Computed values

r²SCAN predicts that Na3ClI2 (Imm2) has a CBM effective mass of 0.39 m_0.
SOGGA gives carbon diselenide (CSe2) (P4_2/mnm) (at 3 GPa) a CBM effective mass of 0.62 m_0.
SG4 predicts that Na2AuCuSe2 (C2/m) has a CBM effective mass of 0.23 m_0.
HSE predicts that Li2HSbS4 (P1) (remark: doubtful) has a CBM effective mass of 0.88 m_0.
TASK predicts that SrBiSbB2O7 (R3) has a CBM effective mass of 0.64 m_0.
rSCAN gives PdPtSe2O6 (P-1) (-3% [001] uniaxial strain) a CBM effective mass of 1.56 m_0.
r²SCAN gives HfZr2SiO8 (Immm) a CBM effective mass of 0.92 m_0.
r2SCAN-L predicts that barium hexafluoronickelate(IV) (BaNiF6) (R-3m) (biaxial ε∥ = +1.5%, (0001) plane) (remark: doubtful) has a CBM effective mass of 2.30 m_0.
HSE06+D3 gives β-acetonitrile (ethanenitrile) (at 3 GPa) a CBM effective mass of 0.97 m_0.
AM05 predicts that Cs4BiAsO5 (Cm) has a CBM effective mass of 1.37 m_0.
GGA-PBEsol gives Sn2Pb2GeSTe4 (Imm2) (biaxial ε∥ = -0.5%, (001) plane) (remark: doubtful) a CBM effective mass of 0.19 m_0.
GGA-PBEsol gives NaLiGe2Cl6 (R3) (remark: doubtful) a CBM effective mass of 0.91 m_0.
r²SCAN predicts that ZnCdTe2 (P-4m2) (-1.5% [110] uniaxial strain) has a CBM effective mass of 0.10 m_0.
GGA-PBEsol gives AISe (AgInSe2) (P4_2/m) (+1% [100] uniaxial strain) a CBM effective mass of 0.40 m_0.
r2SCAN+rVV10 predicts that Be2Zn5S7 (R3m) has a CBM effective mass of 0.27 m_0.
GGA-PBEsol predicts that SnCdSe2 (P3m1) (on the lattice of PbCdSe2) has a CBM effective mass of 0.20 m_0.
GGA-PBEsol gives Y2CdS4 (Fd-3m) (fixed Sc2CdS4 cell) a CBM effective mass of 0.22 m_0.
TASK predicts that B6NP5 (Pmm2) (biaxial ε∥ = -1.5%, (001) plane) (remark: doubtful) has a CBM effective mass of 0.40 m_0.
GGA-PBEsol predicts that BaSr3Ti4O12 (Amm2) (fixed BaSr3Zr4O12 cell) has a CBM effective mass of 0.73 m_0.
TASK predicts that Si2N2O (Cmc21) (+2.4% shear strain between [100] and [010]) has a CBM effective mass of 0.47 m_0.
GGA-PBEsol predicts that K3AuSn4 (Pmmn) (at 1 GPa) has a CBM effective mass of 0.22 m_0.
r²SCAN gives Mg2Cd5S5Se2 (Cm) a CBM effective mass of 0.18 m_0.
HSE06+D3(BJ) predicts that C6H6BrN (P2_1/m) (at 6 GPa) has a CBM effective mass of 2.29 m_0.
GGA-PBEsol predicts that Na2ScBiSe2S2 (P2/m) (+1% biaxial strain in the (001) plane) (remark: doubtful) has a CBM effective mass of 0.74 m_0.